First-principles data

## trigonal Pt3Ti2ZrSi3 (P3m1)
SevenNet-0 (machine-learned potential) results
softest optical mode frequency at q = 0 (negative if unstable): 37.38 1/cm

## Zr2TiC (P-6m2), P substituting for C, 1 in 8
r²SCAN results
remark: doubtful: the average over energy may be far from the value at the Fermi level itself, and can even change the other way
electronic DOS in a window of about ±0.4 eV centered on the Fermi energy: 0.793 states/eV per atom

## tetragonal Hg4CdSe4Te (I-4m2), (100) surface plane, 4.4 Å thick film
r²SCAN results
E_surf: 0.17 J/m^2

## orthorhombic Sn5Mg3O8 (Cmm2), 2D form, thickness of 2 layers
HSE06+D3 results
remark: doubtful
electron affinity: 3.22 eV

## tetragonal ScSi2TaO8 (I-4), neutral vacancy on the O sublattice (site 1 of 2), 48 atoms per supercell
HSE results
computed maximum bandgap in the neighbourhood of the Fermi energy: 2.777 eV
computed energy gap between occupied and unoccupied states: 2.777 eV

## tetragonal Ag2AuS2 (I4/mmm), Se-for-S substitution, sublattice concentration 1/10
HSE06+D3(BJ) results
electronic DOS in a window of about ±0.4 eV centered on the Fermi energy: 0.181 states/eV per atom

## tetragonal Hf3Te2 (I4/mmm), 2D form, thickness of 2 layers
HSE06+D3(BJ) results
workfunction: 4.02 eV

## In8P5As3 (Cm)
DFT-LDA results
remark: doubtful: it includes the strain energy of another functional's geometry
E_f: -0.21 eV/atom

## monoclinic BiSn2Sb3Te8 (Cm), neutral Sn on the Te site (site 7 of 8), 42 atoms per supercell
r²SCAN+rVV10 results
mean outward relaxation of the nearest neighbours around the defect: -0.116 Å
maximum change in position of a host atom: 0.227 Å

## rhombohedral Ni2CaP2O8 (R-3)
r²SCAN50 results
computed maximum bandgap in the neighbourhood of the Fermi energy: 10.57 eV
computed energy gap between occupied and unoccupied states: 10.57 eV
largest local spin magnetic moment μ_spin: 1.842 Bohr magnetons

## hexagonal GaNiTi (P-62m), (10-10) surface plane, 11.6 Å thick film
GGA-PBEsol results
E_surf: 2.41 J/m^2

## tetragonal MnCr4AgSe8 (I-4m2), Br-for-Se substitution (next to 3 Cr and 1 Mn), sublattice concentration 1/16
r²SCAN results
cell length a: 7.570 Å
cell parameter along the c axis: 10.71 Å
mean dopant-site bond length (CN = 4): 2.709 Å
volume change per atom: 1.267 %